Computed values

crystal & symmetry & method & remark & surface formation energy [J m-2] \\
\hline
yttrium oxyselenide(001) slab & I4/mmm & r2SCAN+rVV10 & may be polar & 2.34 \\